Formula & System & Method & Result \\
\hline
gas-phase ligand-exchange TS for Pt(CH$_2$CHCH$_2$)$_2$ + GeH$_4$ → PtH(CH$_2$CHCH$_2$) + GeH$_3$CH$_2$CHCH$_2$ & singlet PES, step 1/2 & ωB97X-D3(BJ) & length of the Pt–C bond that is cleaved in the reaction 2.13 Å; Pt–C Mayer BO (bond cleaved in the reaction) 1.77; length of the Ge–H bond that is cleaved in the reaction 1.60 Å; Ge–H Mayer BO (bond cleaved in the reaction) 0.76; d(Pt–H) for the bond formed by the reaction 1.85 Å; Pt-H MBO (bond formed on reaction) 0.21 \\
transition state of the gas-phase silylation Pt(CH3)2(cod) + SiHCl3 → Pt(SiCl3)(CH3)(cod) + CH4 & singlet path, step 2 of 2; cod: 1,5-cyclooctadiene & ωB97X-D3(BJ) & length of the Pt–C bond that is cleaved in the reaction 2.25 Å; Pt–C Mayer BO (bond cleaved in the reaction) 0.60; length of the H–Si bond that is cleaved in the reaction 2.77 Å; H–Si Mayer BO (bond cleaved in the reaction) 0.05; d(Pt–Si) for the bond formed by the reaction 2.36 Å; Pt-Si MBO (bond formed on reaction) 0.77 \\
gas-phase protolysis Pt(CH3)(NH2)2Cp + NH3 → Pt(NH2)3Cp + CH4 & - & ωB97X-D3(BJ) & d(Pt-C) for the reacting bond of reactant 1 2.04 Å; Mayer bond order of the first reactant's reacting platinum–carbon bond 0.94; atomic charge of Pt in the first reactant from Hirshfeld population analysis 0.56 e; H–N bond length (reacting bond, second reactant) 1.01 Å; Mayer bond order of the reacting H-N bond in the second reactant 1.00 \\
reactant complex of the gas-phase protolysis Pt(CH3)2CpF + HF → Pt(CH3)CpF2 + CH4 & singlet spin state & ωB97X-D3(BJ) & length of the Pt–C bond that is cleaved in the reaction 2.05 Å; Pt–C Mayer BO (bond cleaved in the reaction) 0.91; length of the H–F bond that is cleaved in the reaction 0.97 Å; H–F Mayer BO (bond cleaved in the reaction) 0.84; d(Pt–F) for the bond formed by the reaction 3.47 Å; Pt-F MBO (bond formed on reaction) 0.05 \\
transition state of the gas-phase protolysis Pt(CH3)2(cod) + PH3 → Pt(CH3)(PH2)(cod) + CH4 & singlet path, step 2 of 2; cod: 1,5-cyclooctadiene & ωB97X-D3(BJ) & length of the Pt–C bond that is cleaved in the reaction 2.25 Å; Pt–C Mayer BO (bond cleaved in the reaction) 0.54; length of the H–P bond that is cleaved in the reaction 2.89 Å; H–P Mayer BO (bond cleaved in the reaction) 0.00; d(Pt–P) for the bond formed by the reaction 2.43 Å; Pt-P MBO (bond formed on reaction) 0.81 \\
reactant complex of the gas-phase protolysis Pt(CH3)CpCl2 + HCl → PtCpCl3 + CH4 & singlet spin state & ωB97X-D3(BJ) & length of the Pt–C bond that is cleaved in the reaction 2.06 Å; Pt–C Mayer BO (bond cleaved in the reaction) 0.91; length of the H–Cl bond that is cleaved in the reaction 1.31 Å; H–Cl Mayer BO (bond cleaved in the reaction) 0.89; d(Pt–Cl) for the bond formed by the reaction 4.08 Å; Pt-Cl MBO (bond formed on reaction) 0.04 \\
transition state of the gas-phase protolysis Pt(MeCp)(CH3)(NH2)2 + NH3 → Pt(MeCp)(NH2)3 + CH4 & via the spin-singlet route & ωB97X-D3(BJ) & distance between the Pt and C atoms of the bond being broken 2.34 Å; breaking-bond Pt-C MBO 0.44; distance between the H and N atoms of the bond being broken 1.35 Å; breaking-bond H-N MBO 0.37; bond-forming Pt···N distance 2.05 Å; Mayer bond order between the bond-forming Pt and N atoms 0.70 \\
gas-phase ligand exchange Pt(CH3)3Cp + Al(CH3)3 → Pt(CH3)4 + Al(CH3)2Cp & - & ωB97X-D3(BJ) & d(Pt-C) for the reacting bond of reactant 1 2.32 Å; Mayer bond order of the first reactant's reacting platinum–carbon bond 1.37; atomic charge of Pt in the first reactant from Hirshfeld population analysis 0.49 e; Al–C bond length (reacting bond, second reactant) 1.96 Å; Mayer bond order of the reacting Al-C bond in the second reactant 1.05; q(Al) (Hirshfeld, second reactant) 0.59 e \\